DFT results

Formula; Symmetry; Functional; Density of states within about 0.4 eV of the Fermi level [states/eV per atom]
TiNb₂Mo₂N₅; P3m1; PW91; 0.391